DFT results

| Compound | Symmetry | System | Theory | Remark | net spin moment at charge -4 [μ_B] |
|---|---|---|---|---|---|
| HfO₂ | Pca2₁, #29 | scandium replacing hafnium adjacent to tantalum replacing hafnium | HSE06 | some electrons of Sc_Hf–Ta_Hf(-4) may be the host's own | 0 |